DFT results

GaAlNP (P3m1) / DFT (PBEsol) / polycrystalline shear modulus in the Voigt-Reuss-Hill approximation: 51.11 GPa / VRH-averaged elastic modulus E: 132.7 GPa / elastic constant C11: 163.8 GPa / elastic constant C12: 80.20 GPa / elastic constant C13: 62.37 GPa / elastic constant C33: 261.7 GPa